Simulation summary

- TaFe6Cd (P4/mmm): LAK density of electronic states g(E) within roughly 0.2 eV on either side of the Fermi level 0.614 states/eV per atom, spin polarization around the Fermi energy -31.95 %, maximum spin magnetic moment on a single atom 2.629 Bohr magnetons
- Mg3Y2Lu2Co2 (P2/m): optPBE-vdW density of electronic states g(E) within roughly 0.4 eV on either side of the Fermi level 0.891 states/eV per atom
- LaOsAl4 (Pmma): PET-OMat-S (machine-learned potential) bulk modulus 89 GPa
- MgGeS3 (Pnma): HSE06 E_onset (α = 10 μm⁻¹) 1.765 eV, reflectance R at λ = 589 nm 38.93 %, refractive index at 589 nm 3.917, optical constant k at λ = 589 nm 1.215, refractive index at 193 nm 2.550, optical constant k at λ = 193 nm 1.993
- C12H12S4 (P2_1/c), at 1 GPa: PET-MAD-S 1.6+D3(BJ) (machine-learned potential) lowest zone-center optical phonon frequency (negative if imaginary) 20.42 cm⁻¹
- Pb2Hg3SSe4 (R3m): MACE-MPA-0 (machine-learned potential) (remark: doubtful: the cells may differ in a second way, such as a distortion that only some of them made, so their differences needn't come from the stated change) atomic volume 30.7 Å³/atom
- Ni3InSn3 (Cm), on the lattice of Ni3PdSn3: HSE06 density of electronic states g(E) within roughly 0.2 eV on either side of the Fermi level 0.311 states/eV per atom
- CrPt5 (P4/mmm), -0.5% biaxial strain in the (001) plane: LDA density of electronic states g(E) within roughly 0.2 eV on either side of the Fermi level 1.253 states/eV per atom, maximum spin magnetic moment on a single atom 0.000 Bohr magnetons
- HfZr2VN4 (C2), spins alternating (110) planes: PBEsol density of electronic states g(E) within roughly 0.4 eV on either side of the Fermi level 0.412 states/eV per atom, maximum spin magnetic moment on a single atom 1.235 Bohr magnetons, ΔE with respect to the FM-initialized state -8.78 meV per V atom
- In4HgS3 (P2/c): vdW-DF-cx density of electronic states g(E) within roughly 0.4 eV on either side of the Fermi level 0.296 states/eV per atom
- MnIn2Al6 (P-62c): LDA net spin moment 0.30 Bohr magnetons per atom
- Pt3AuPd2Cu6 (I4mm), +1.5% biaxial strain in the (100) plane: PBEsol (remark: doubtful: the average over energy may be far from the value at the Fermi level itself, and can even change the other way) density of electronic states g(E) within roughly 0.4 eV on either side of the Fermi level 0.820 states/eV per atom
- ordered PtGe0.5Si0.5 (Pmc2_1): WC density of electronic states g(E) within roughly 0.2 eV on either side of the Fermi level 0.245 states/eV per atom
- Pb2CdS2Se (C2/m): SOGGA (remark: doubtful: it includes the strain energy of another functional's geometry) E − E(Imm2 ordering) -1.803 meV atom⁻¹
- Cr6AlSi (P4/mmm): r²SCAN (remark: doubtful) ρ 5.982 g cm⁻³, average nearest-neighbour interatomic distance 2.539 Å, lattice constant a 4.128 Å, c-axis lattice parameter 5.978 Å, mean Cr-site bond distance (CN = 12) 2.672 Å
- CuAl2GeO6 (P-3m1): rev-vdW-DF2 density of electronic states g(E) within roughly 0.2 eV on either side of the Fermi level 0.331 states/eV per atom, spin polarization around the Fermi energy -93.03 %, maximum spin magnetic moment on a single atom 0.683 Bohr magnetons